According to r2SCAN+rVV10, a surface O atom (bonded to 2 Hf, and to C of the adsorbate; level with the adsorbate-free surface's top heavy atom) beside intact adsorbed CF3COOH on clean m-HfO₂(1̄11) (surface concentration Γ = 0.76 nm⁻²) (remark: at best metastable, as a reacted form is lower; a bond of the surface opens) has a min. O-Hf bond distance of 2.15 angstrom, a largest bond length d(O–Hf) of 2.19 angstrom and a surface–adsorbate O–C bond length of 1.40 angstrom.